Computed values

With DFT (LDA), we obtain for a neutral vacant zirconium site (3-fold site) in C2CuNZr4 in R-3m (32-atom supercell, referenced to the pure elements) (remark: doubtful: it includes the strain energy of another functional's geometry) a formation energy E_f of 4.86 eV.

Calculations on CuIn2Sb2 in P21/c with DFT-PBEsol yield a Debye temperature from elastic constants of 174.7 K.

With DFT (r2SCAN), we obtain for YZnZr2 in P4mm a D(E) averaged from about 0.2 eV below to about 0.2 eV above EF of 1.063 states/eV per atom and an average vF of 2.158 10⁵ m/s.

Calculations on a freestanding sheet of AsP3 in Cm (thickness of 4 layers) with rVV10 (remark: doubtful) yield an ionisation energy of 5.39 eV.

With hybrid DFT (HSE06), we obtain for the (001) face of B4Co2Ta in Immm (12.4 Å thick film) a calculated band gap Eg of 0.00 eV.

With OFR2, we obtain for a gold dopant on an iridium site in IrNb6Ni in Pm-3 (substituted fraction x = 1/4) (remark: doubtful: it includes the strain energy of another functional's geometry) a substitution energy E_sub of 1.44 eV.

Calculations on ordered Ge0.5Si0.5O2 in I4_1md with GW (G₀W₀@PBE) yield a calculated maximum gap around the Fermi energy of 5.624 eV and a calculated HOMO-LUMO gap of 5.624 eV.

Calculations on the (010) face of RuTa5 in Cmmm (13.7 Å thick film) with DFT-PBEsol yield a D(E) averaged from about 0.2 eV below to about 0.2 eV above EF of 0.873 states/eV per atom.

Calculations on the (110) face of InSn in I4_1/amd (3.4 Å thick film) with BEEF-vdW (remark: doubtful: it includes the strain energy of another functional's geometry) yield an E_surf of 0.50 J/m^2.

Calculations on a chlorine dopant on a sulfur site in S2Sc6SeTe3 in C2/m (doped with 25% chlorine) with DFT (r2SCAN) yield a D(E) averaged from about 0.4 eV below to about 0.4 eV above EF of 0.439 states/eV per atom.

With DFT (r2SCAN), we obtain for a neutral Mg vacancy in RbMg4P2As in P4/mmm (32-atom cell, from the pure elements) a formation energy E_f of 3.33 eV.

Calculations on Al8Fe5 in I-43m with PBEsol+DMFT yield a highest long-lived on-site d-electron moment in the paramagnetic (PM) phase of 1.308 μB and a maximum instantaneous local moment of a d shell of 2.052 μB.

Calculations on a neutral N vacancy (next to 3 Al, 2 Ga and 1 In) in InGaAl2N4 in C2/m (32-atom cell) with hybrid DFT (HSE06) yield a calculated maximum gap around the Fermi energy of 2.325 eV and a calculated HOMO-LUMO gap of 0.000 eV.

With hybrid DFT (HSE06), we obtain for the (10-10) face of barium cuprate in P3_121 (11.4 Å thick film) a D(E) averaged from about 0.2 eV below to about 0.2 eV above EF of 0.285 states/eV per atom.

With GAM, we obtain for HfNi4Ti5Zn2 in I4/mmm (remark: doubtful: it includes the strain energy of another functional's geometry) a Ti3Ni2Zn–Hf3Ni2Zn mixing energy (P4/mmm endmembers as reference) of -0.946 meV/atom.

With DFT (LDA), we obtain for the (110) face of Cu2HgSe2SiTe2 in Fmm2 (14.8 Å thick film) a calculated band gap Eg of 0.00 eV.